formula  space group  system  method  remark  result
Ag-Al compound Ag2Al5  R-3m  -  SevenNet-0 (machine-learned potential)  -  shear modulus (Hill average) 21.18 GPa; Young's modulus (Hill average) 58.73 GPa; elastic constant C11 109.1 GPa; elastic constant C12 68.39 GPa; elastic constant C13 74.08 GPa; elastic constant C33 126.4 GPa
Tl2SnCl6 (thallium tin chloride)  I4/mmm  -  r²SCAN  -  lattice constant a 7.086 Å; lattice constant c 10.02 Å; density 4.884 g/cm³; mean distance to the nearest neighbour 2.688 Å; mean distance from Tl to its 12 nearest neighbours 3.544 Å
Nb3CN2  Immm  (001) face, t_film = 18.8 Å  GGA-PBE  doubtful: it includes the strain energy of another functional's geometry  surface energy 1.8 J/m2
ordered CdS0.5Se0.5  R3m  (11-20) face, t_film = 6.3 Å  AM05  -  electron affinity 3.9 eV
TiVSi4 (titanium vanadium silicide)  F222  -  GGA-PBEsol  -  volume 13 Å³/atom
GeSb2Se2Te2  R3m  -  LDA  doubtful: the gap is so narrow that the bands may be inverted  hole mass (harmonic mean over directions) 0.928 m_e
β-AuTi3  -  neutral H(i), 32-atom supercell, Au-rich conditions  LDA  doubtful: it includes the strain energy of another functional's geometry  formation energy -1.0 eV
Cu-Sn compound Cu3Sn  P63/mmc  (0001) face, t_film = 6.5 Å  PET-OMat-S (machine-learned potential)  -  surface energy 1.0 J/m2